{"compound": "Ga₂CoO₄", "space_group": "Fd3̄m, no. 227", "system": "neutral Ga vacancy, 28-atom supercell", "method": "DFT-PBEsol", "remark": "doubtful", "total spin moment ms of the cell [Bohr magnetons]": 0.012, "maximum local spin moment [Bohr magnetons]": 2.760}
{"compound": "Sr2H2ClBr", "space_group": "P4mm", "system": "S substituting for Cl, 1 in 4", "method": "RPBE", "total spin moment ms of the cell [Bohr magnetons]": 0.999, "maximum local spin moment [Bohr magnetons]": 0.369}
{"compound": "Hf₃S₄Se₂", "system": "substitutional Br on the S site (site 3 of 4) in a sheet, 1 in every 12 substituted", "method": "DFT-PBE", "remark": "doubtful", "total spin moment ms of the cell [Bohr magnetons]": 0.285, "maximum local spin moment [Bohr magnetons]": 0.019}
{"compound": "CaCsH₃", "space_group": "R3̄m, no. 166", "system": "substitutional Na on the Ca site, -1% biaxial strain in the (111) plane (indexed on the ordered cell), 1 in 7", "method": "DFT (LDA)", "total spin moment ms of the cell [Bohr magnetons]": 1, "maximum local spin moment [Bohr magnetons]": 0.083}
{"compound": "ordered SnS₁.₅Te₀.₅", "space_group": "Ima2, no. 46", "system": "substitutional Sb on the Sn site (next to 4 S and 2 Te), 1 in every 8 substituted", "method": "DFT-PBE", "remark": "doubtful", "total spin moment ms of the cell [Bohr magnetons]": 0.117, "maximum local spin moment [Bohr magnetons]": 0.031}
{"compound": "AgLi₅Cl₆", "space_group": "P3̄m1, no. 164", "system": "substitutional S on the Cl site (site 2 of 3), 1 in every 24 substituted", "method": "DFT-PBEsol", "total spin moment ms of the cell [Bohr magnetons]": 0.991, "maximum local spin moment [Bohr magnetons]": 0.350}
{"compound": "ordered In₀.₅Al₀.₅As", "space_group": "P1, no. 1", "system": "neutral In vacancy (site 2 of 3), 24-atom supercell", "method": "DFT (LDA)", "remark": "doubtful", "total spin moment ms of the cell [Bohr magnetons]": 0.002, "maximum local spin moment [Bohr magnetons]": 0.000}
{"compound": "ordered Mg₀.₅Zn₀.₅Se", "space_group": "P3m1, no. 156", "system": "substitutional P on the Se site (site 2 of 6), 1 in every 18 substituted", "method": "DFT-PBE", "remark": "doubtful: the moment doesn't fit the electron count, so bands are partly filled on this k-mesh", "total spin moment ms of the cell [Bohr magnetons]": 0.825, "maximum local spin moment [Bohr magnetons]": 0.232}
{"compound": "galena (PbS)", "space_group": "Fm3̄m, no. 225", "system": "neutral antisite S on the Pb sublattice, 32-atom supercell", "method": "BLYP", "remark": "doubtful", "total spin moment ms of the cell [Bohr magnetons]": 2}
{"compound": "Ga2Al2P3As", "space_group": "Pmm2", "system": "neutral Al vacancy, 32-atom cell", "method": "DFT-PBE", "remark": "doubtful: the moment doesn't fit the electron count, so bands are partly filled on this k-mesh", "total spin moment ms of the cell [Bohr magnetons]": 1.889, "maximum local spin moment [Bohr magnetons]": 0.168}
{"compound": "H2InCrO4", "space_group": "Pm", "system": "Hg substituting for In, 1 in 4", "method": "WC", "total spin moment ms of the cell [Bohr magnetons]": 11, "maximum local spin moment [Bohr magnetons]": 2.643}
{"compound": "ordered ScGa₀.₅Al₀.₅O₃", "space_group": "Cm, no. 8", "system": "neutral Sc vacancy (6-fold site), 30-atom supercell", "method": "r2SCAN+D3(BJ)-ATM", "total spin moment ms of the cell [Bohr magnetons]": 3, "maximum local spin moment [Bohr magnetons]": 0.734}